Calculated properties

DFT (PBEsol) predicts that a neutral Co vacancy (site 2 of 4) in NbCo9Al2 (P4/mmm) (48-atom cell) has a mean outward relaxation of the nearest neighbours around the defect of -0.031 Å and a maximum host-atom displacement Δr_max of 0.119 Å.

HSE06 hybrid DFT predicts that a neutral Cr vacancy in CrAsSe (P213) (24-atom cell) has a mean outward relaxation of the nearest neighbours around the defect of 0.138 Å and a maximum host-atom displacement Δr_max of 0.302 Å.

DFT (PBEsol) predicts that the neutral point defect Ni_Rh (site 1 of 3) in Ni3Rh3Ta2 (Pmmm) (simulation box of 32 atoms) has a mean outward relaxation of the nearest neighbours around the defect of -0.030 Å and a maximum host-atom displacement Δr_max of 0.043 Å.

r2SCAN meta-GGA predicts that the neutral point defect V_O (site 6 of 8) in Ti3SiO8 (Cm) (simulation box of 36 atoms) has a mean outward relaxation of the nearest neighbours around the defect of 0.397 Å and a maximum host-atom displacement Δr_max of 0.529 Å.

r2SCAN meta-GGA predicts that the neutral point defect V_W in Ni2RuW (P4/mmm) (simulation box of 32 atoms) has a mean outward relaxation of the nearest neighbours around the defect of -0.007 Å and a maximum host-atom displacement Δr_max of 0.057 Å.

r2SCAN meta-GGA predicts that the neutral point defect V_Ag (5-fold site) in Sn4AlAg3Ca2 (P-4m2) (simulation box of 30 atoms) has a mean outward relaxation of the nearest neighbours around the defect of -0.162 Å and a maximum host-atom displacement Δr_max of 0.338 Å.

r2SCAN meta-GGA gives a neutral Ga-on-Zr antisite in ZrGaSe (P4/nmm) (24-atom cell) a mean outward relaxation of the nearest neighbours around the defect of 0.089 Å and a maximum host-atom displacement Δr_max of 0.178 Å.

r2SCAN meta-GGA gives the neutral point defect Ge_Nb (next to 9 Ge and 1 Si) in Nb2Ti2Ge7Si (C2) (simulation box of 24 atoms) a mean outward relaxation of the nearest neighbours around the defect of 0.057 Å and a maximum host-atom displacement Δr_max of 0.210 Å.

r2SCAN meta-GGA predicts that a neutral La vacancy in LaRh2P2 (P3221) (30-atom cell) has a mean outward relaxation of the nearest neighbours around the defect of -0.035 Å and a maximum host-atom displacement Δr_max of 0.120 Å.

r2SCAN meta-GGA gives a neutral K-on-Pb antisite in KPbP (P63mc) (24-atom cell) a mean outward relaxation of the nearest neighbours around the defect of 0.148 Å and a maximum host-atom displacement Δr_max of 0.211 Å.

r2SCAN meta-GGA predicts that a neutral Hf vacancy (site 4 of 4) in Hf3TiC2N2 (C2/m) (48-atom cell) has a mean outward relaxation of the nearest neighbours around the defect of 0.084 Å and a maximum host-atom displacement Δr_max of 0.090 Å.

r2SCAN meta-GGA gives a neutral Se-on-Te antisite (site 1 of 5) in Pb2Sn8Se5Te5 (P1) (40-atom cell) a mean outward relaxation of the nearest neighbours around the defect of -0.071 Å and a maximum host-atom displacement Δr_max of 0.152 Å.

r2SCAN meta-GGA gives the neutral point defect Si_Nb in WNbGeSi3 (P4mm) (simulation box of 24 atoms) a mean outward relaxation of the nearest neighbours around the defect of 0.036 Å and a maximum host-atom displacement Δr_max of 0.115 Å.

r2SCAN meta-GGA predicts that the neutral point defect V_In in In2RaP2 (P63/mmc) (simulation box of 30 atoms) has a mean outward relaxation of the nearest neighbours around the defect of 0.079 Å and a maximum host-atom displacement Δr_max of 0.241 Å.

r2SCAN meta-GGA gives the neutral point defect V_Ge in Pt2Ca2Ge (Fdd2) (simulation box of 30 atoms) a mean outward relaxation of the nearest neighbours around the defect of 0.006 Å and a maximum host-atom displacement Δr_max of 0.112 Å.

DFT (PBEsol) predicts that the neutral point defect K_Cs in KCsO (C2/m) (simulation box of 36 atoms) has a mean outward relaxation of the nearest neighbours around the defect of -0.002 Å and a maximum host-atom displacement Δr_max of 0.033 Å.